r2SCAN+U run on CoKCl3 [Pnma] finished: volume = 23.0 Å³ per atom
r2SCAN meta-GGA run on ordered CoIn0.2Ga0.8 [P4/mmm] finished: volume = 12.3 Å³ per atom
r2SCAN+rVV10 run on Mn3FeTe4 [I-42m] finished: volume = 30.1 Å³ per atom
r2SCAN meta-GGA run on Sr4FeO5 [Pmmm] finished: volume = 15.9 Å³ per atom
r2SCAN meta-GGA run on Mn3Cu4LaO12 [Im-3] finished: volume = 9.9 Å³ per atom
DFT (PBE) run on SrFeH8 [P21/m], no spin finished: volume = 8.3 Å³ per atom
r2SCAN meta-GGA run on FeZrAs [P-62m] finished: volume = 15.8 Å³ per atom
DFT (PBE) run on LuHoS2 [R-3m] finished: volume = 20.1 Å³ per atom
r2SCAN meta-GGA run on ZrOs2Si2 [P4/nmm] finished: volume = 15.9 Å³ per atom
r2SCAN+U run on VCr2F6 [P21/c] finished: volume = 12.7 Å³ per atom
r2SCAN meta-GGA run on MgZnS2 [I-42d] finished: volume = 21.1 Å³ per atom
DFT (PBE) run on Ti2PS [P63/mmc] finished: volume = 15.5 Å³ per atom